{"formula": "(100)-oriented CsUVO6 surface", "sg": "No. 14", "case": "outermost layer Cs, subsurface O", "xc": "DFT-r2SCAN", "scalar surface stress ½ Tr f (positive if tensile) [N/m]": 0.1}